Computed values

1. GaBAsSb [Cc, no. 9]: LDA volume 19 Å^3/atom